PBEsol predicts that H_{P} in cubic boron monophosphide (charge -1, 1 unpaired electron, H relaxed off the site) (remark: from a small supercell, whose images affect the defect strongly) has a distance r(H–B) to the nearest B (counting atoms neighbouring H or its initial position) of 1.19 Å, a H–B stretching force constant for the nearest B among the neighbors of H and of its initial site of 21.4 eV/Å², a distance r(H–B) to the 2nd nearest of the B atoms adjacent to H or to its site before relaxation of 2.48 Å, a k_stretch(H–B) for the 2nd nearest B neighbouring H or its starting site of 0.4 eV/Å², a H···B contact distance for the 3rd to 4th closest of the B atoms adjacent to H or to its site before relaxation of 2.53 Å and a stretching constant k(H–B) for the 3rd–4th nearest B among atoms neighboring H or its starting site of 0.3 eV/Å².